formula  space group  system  theory  remark  change in net magnetic moment per vacancy [Bohr magnetons]
Zr4Sn2CN  Pmma, no. 51  neutral nitrogen vacancy defect  r2SCAN  -  0.00
CaPt4In6  P-6m2, no. 187  neutral indium vacancy defect  r2SCAN  -  0.00
GaAlSb2  R3m  neutral Ga vacancy  r2SCAN  -  0.00
PdZn3  I4/mmm, no. 139  neutral zinc vacancy defect  r2SCAN  -  0.00
TiVGaC  P-3m1, no. 164  neutral gallium vacancy defect  r2SCAN  -  0.95
CdSiN2  Pna21, no. 33  neutral nitrogen vacancy defect  r2SCAN  unsure  0.00
V4GaN2  Cmcm, no. 63  neutral nitrogen vacancy defect  r2SCAN  -  0.17
LiNiAsO4  Pnma  neutral O vacancy  r2SCAN  -  0.00
UPt8  I4/mmm, no. 139  neutral platinum vacancy defect  r2SCAN  -  0.00
AgZn3InS5  P1, no. 1  neutral silver vacancy defect  r²SCAN+rVV10  -  0.00
Ti8N5  C2/m, no. 12  neutral nitrogen vacancy defect  r2SCAN  -  0.00
Cu2BeGeSe4  I-4, no. 82  neutral selenium vacancy defect  r2SCAN  -  0.00
Ti7VN8  Fm-3m  neutral N vacancy  PBEsol  -  0.00
MoSi2-type Zr2Pd  I4/mmm, no. 139  neutral zirconium vacancy defect  r2SCAN  -  2.63
In3AsSe6  P-1, no. 2  neutral indium vacancy defect  r2SCAN  -  0.00
SrMgAg  Pnma  neutral Sr vacancy  r2SCAN  -  0.00
Al2Si2O7  C2/c  neutral O vacancy  r2SCAN  -  0.00
ScSbTe3  Pnma  neutral Sb vacancy  r²SCAN+rVV10  -  0.69
Zn3Al2Se6  R3  neutral Se vacancy  r²SCAN+rVV10  -  0.00
Ni2VAl  Fm-3m, no. 225  neutral nickel vacancy defect  PBEsol  -  0.00
InAl2N3  Cmc21, no. 36  neutral nitrogen vacancy defect  r2SCAN  unsure  0.00
Cr3AlC2  P-6m2, no. 187  neutral aluminum vacancy defect  r2SCAN  -  1.47
La2FeN3  Immm  neutral N vacancy  r²SCAN+rVV10  -  0.00
SrZnCo(PO4)2  P-1, no. 2  neutral oxygen vacancy defect  r²SCAN+U  -  0.00
CuCd2GaTe4  Pmn21, no. 31  neutral copper vacancy defect  r2SCAN  -  0.00
Ag2GaBSe4  I-4, no. 82  neutral silver vacancy defect  r²SCAN+rVV10  -  0.00
calcite-type ScBO3  R-3c  neutral O vacancy  HSE06  -  0.00
Mg2CdS3  Fdd2, no. 43  neutral sulfur vacancy defect  r2SCAN  -  0.00
CaLu2ZrN4  Cmmm, no. 65  neutral nitrogen vacancy defect  r2SCAN  -  0.00
Pt2CuSn  P4/mmm  neutral Sn vacancy  r2SCAN  -  0.00
Y6Co2In  Immm, no. 71  neutral indium vacancy defect  r2SCAN  -  1.55
Y2AlTe  R-3m, no. 166  neutral aluminum vacancy defect  r2SCAN  -  0.00